## ReMoS2Te2 (Imm2)
DFT (PBE) results
cell length a: 7.066 Å
b-axis lattice constant: 7.366 Å
c-axis lattice parameter: 10.33 Å
ρ_calc: 7.433 g/cm^3
average distance from each atom to its closest neighbor: 2.505 Å
separation of the closest pair of atoms: 2.352 Å

## Pt4Te7S (P3m1)
DFT-LDA results
remark: doubtful: it includes the strain energy of another functional's geometry
enthalpy of mixing ΔH_mix from the P-3m1 end members PtS2 and PtTe2: 28.95 meV atom⁻¹

## Zn3CdMg2S3Se3 (P31m)
r2SCAN+rVV10 results
formation energy: -1.06 eV per atom

## TaSi4C5 (P3m1), neutral Si_Ta defect, calculated in a cell of 40 atoms
GFN1-xTB (tight binding) results
mean density of states in a window of roughly ±0.4 eV centred on EF: 0.159 states/eV per atom